First-principles data

Calculations on the conversion of adsorbed CH3OH and adsorbed oxygen into adsorbed CH3O and adsorbed OH on Mo(321) with harmonic transition-state theory on RPBE//rev-vdW-DF2 (remark: a lower minimum lies just before the saddle; no saddle was found on the path) yield a log10 of the forward rate constant in s⁻¹ (200 °C, per site at unit coverages) of 11.7, a log10 of the forward rate constant in s⁻¹ (300 °C, per site at unit coverages) of 11.9 and a log10 of the forward rate constant in s⁻¹ (400 °C, per site at unit coverages) of 12.0.

Calculations on the elementary step CHCHO* + * → C2H2* + O* on Ru(10-15) with harmonic transition-state theory on optB88-vdW//rev-vdW-DF2 (remark: the same calculation in rev-vdW-DF2 missed its lab check on barriers) yield a log10 of the forward rate constant in s⁻¹ (200 °C) of 6.7, a log10 of the forward rate constant in s⁻¹ (300 °C) of 7.8, a log10 of the forward rate constant in s⁻¹ (400 °C) of 8.6 and a log10 of the backward rate constant in s⁻¹ (300 °C, per site at unit coverages) of -2.1.